DFT results

[transition-state theory on optB88-vdW//r2SCAN+rVV10] a-SiO2 (4.1 OH/nm²), bis(cyclopentadienyl)ruthenium adsorbed on a full inhibitor layer of acetic acid (bound by AcOH + OH* → C2H3O2* + H2O; 3.4 per nm²), less one molecule per cell,, 1.45 nm² cell (remark: not checked against measurements; one patch of a glass that a learned potential made; the slab has a lower form; with estimated vibrations): Arrhenius E_des for intact molecular desorption at 250 °C = 0.71 eV, common logarithm of k_des in s⁻¹ for the molecularly adsorbed species leaving intact at 150 °C = 7.8, common logarithm of k_des in s⁻¹ for the molecularly adsorbed species leaving intact at 250 °C = 9.4, common logarithm of k_des in s⁻¹ for the molecularly adsorbed species leaving intact at 350 °C = 10.5